A C atom (bonded to 3 H and In; one of 2 alike) of intact adsorbed (3-dimethylaminopropyl)dimethylindium on bare Cu(111) slab (θ = 1.14 nm⁻²) was studied in r2SCAN+rVV10 (remark: partly dissociated, with a bond stretched by over 18%; at best metastable, as a reacted form is lower), where its d$_{min}$(C–H) equals 1.09 Å, its length of the longest carbon–hydrogen bond equals 1.10 Å, its d(C–In) equals 2.24 Å and its vertical position with respect to the top non-H surface atom prior to adsorption equals 3.0 Å. Within r2SCAN+rVV10, a C atom (in C8H24N4Ta; bonded to 3 H and N; one of 8 alike) of the adsorbed product of the step O-H* + Ta(NMe2)5 → O-Ta(NMe2)4* + HNMe2 on hydroxylated wurtzite ZnO(0001) (5.6 bridging OH/nm²) (θ = 0.92 nm⁻²) (remark: the slab has an unscreened polarization field; the product may have lower forms) is found to have a d$_{min}$(C–H) of 1.09 Å, a length of the longest carbon–hydrogen bond of 1.11 Å, a d(C–N) of 1.44 Å and a vertical position with respect to the top non-H surface atom prior to adsorption of 2.3 Å. A C atom (bonded to 2 H and 2 C; one of 2 alike) of intact adsorbed tricarbonyl(1,3-cyclohexadiene)ruthenium on hydroxylated m-ZrO$_{2}$($\bar{1}$11) at a bridging OH coverage of 4.5 nm⁻² (θ = 0.75 nm⁻²) was studied in r2SCAN+rVV10, where its d$_{min}$(C–H) equals 1.09 Å, its length of the longest carbon–hydrogen bond equals 1.10 Å, its length of the shortest carbon–carbon bond equals 1.51 Å, its largest bonded C–C distance equals 1.54 Å and its vertical position with respect to the top non-H surface atom prior to adsorption equals 4.8 Å. A C atom (bonded to 3 H and Si, and to Hf of the surface) of intact adsorbed SiMe3(NHSiMe3) on monoclinic HfO$_{2}$ with a fluorinated (001) face carrying bridging fluorine at an areal density of 7.6 nm⁻² (θ = 0.95 nm⁻²) was studied in r2SCAN+rVV10 (remark: one of several forms of this termination; the surface is metastable, as it has a lower form), where its d$_{min}$(C–H) equals 1.09 Å, its length of the longest carbon–hydrogen bond equals 1.10 Å, its d(C–Si) equals 1.89 Å, its adsorbate–surface C–Hf bond length equals 2.85 Å and its vertical position with respect to the top non-H surface atom prior to adsorption equals 1.5 Å. A C atom (in C2H5; bonded to 3 H and C, and to Ta of the surface) of reacted ZnEt2 (split into C2H5Zn (on Ta) and C2H5 (on Ta)) on bare Ta(110) (coverage 0.81 per nm²) was studied in r2SCAN+rVV10 (remark: other products may be lower), where its d$_{min}$(C–H) equals 1.09 Å, its length of the longest carbon–hydrogen bond equals 1.15 Å, its bonded C–C distance equals 1.53 Å, its adsorbate–surface C–Ta bond length equals 2.58 Å and its vertical position with respect to the top non-H surface atom prior to adsorption equals 2.7 Å.